Calculated properties

When the gas-phase dissociative electron attachment e⁻ + Co(MeCp)H → Co(MeCp) + H⁻ is calculated with ωB97M-V//ωB97X-D3(BJ) (remark: not checked against measurements), the thermochemical threshold energy at 0 K is 2.26 eV.

When the electron-impact fragmentation of TiH3(SH) gas into a rearranged TiH2(SH)⁺ cation and the atomic anion H⁻ is calculated with PBE0-D3(BJ)//ωB97X-D3(BJ) (remark: not checked against measurements), the thermochemical threshold energy at 0 K is 8.67 eV.